formula, space group, system, theory, remark, ΔH_f [eV per atom], observed
magnesium carbide (Mg2C), "P-3m1, #164", -, DFT (r2SCAN), -, 0.54, -
hafnium tin selenide (Hf2SnSe6), "C2/m, #12", "two-dimensional structure, 1 layer", mBEEF, doubtful: it includes the strain energy of another functional's geometry, -1.01, -
Zr3HfSb2P2, "P3m1, #156", -, PET-OMat-S (machine-learned potential), -, -1.10, -
SnTaO3, C2, -, DFT-PBEsol, -, -2.23, -
CaPt3Al2 intermetallic, "P6/mmm, #191", -, optB88-vdW, doubtful: it includes the strain energy of another functional's geometry, -1.05, -
ZrFe3B2, P6/mmm, -, hybrid DFT (HSE06), doubtful: it includes the strain energy of another functional's geometry, -0.06, -
Ru3Rh intermetallic, "P-6m2, #187", -, hybrid DFT (HSE06), -, 0.01, -
VWO5, C2/c, -, hybrid DFT (HSE06), doubtful: it includes the strain energy of another functional's geometry, -2.19, -
In4B4P2Sb3As3, "Fmm2, #42", -, hybrid DFT (HSE06), doubtful: it includes the strain energy of another functional's geometry, 0.13, -
Ti5NbAl6 intermetallic, "Immm, #71", -, DFT (r2SCAN), -, -0.45, -
chalcopyrite CuBSe2, I-42d, -, MACE-MPA-0 (machine-learned potential), -, -0.13, -
Fe6Co5NiPt2 intermetallic, "Amm2, #38", -, DFT-PBEsol, -, 0.00, -
ZnPS3, R-3, -, rev-vdW-DF2, doubtful: it includes the strain energy of another functional's geometry, -0.51, -
GaAgSTe, "Cc, #9", -, mBEEF, doubtful: it includes the strain energy of another functional's geometry, -0.44, -
AgSbS2, Pnma, -, PET-MAD-S 1.6 (machine-learned potential), -, -0.27, "AgSbS2 (phase not stated): formation enthalpy -103 kJ/mol (298 K, EMF)"
CuSbTe, "Pnma, #62", -, DFT-PBEsol, -, 0.00, -